Calculated properties

With DFT-r2SCAN, we obtain for BaAlGeF [No. 129] a volume of 22 Å³/atom.